Computed values

[optB86b-vdW] RuTa₃S₈ [Imm2]: average volume per atom = 18.6 Å³ per atom